Simulation summary

A Mo interstitial (Mo_{i}) in α-GaN (charge +3, spin 3/2, about Cs symmetry, nucleus: Mo with 6 N at 2.04 to 2.45 Å and 5 Ga at 2.44 to 2.69 Å, part of the defect and with the most spin) was studied in HSE (remark: transition-metal guests' couplings missed their lab check; the orbital term is left out, and may be large), where its smallest-magnitude principal component of the molybdenum-95 hyperfine interaction equals 70.2 MHz, its intermediate-magnitude principal value of the ⁹⁵Mo hyperfine tensor equals 72.7 MHz, its principal value of A(⁹⁵Mo) largest in magnitude equals 73.2 MHz and its core contribution to the Fermi contact term of ⁹⁵Mo equals 14.2 MHz.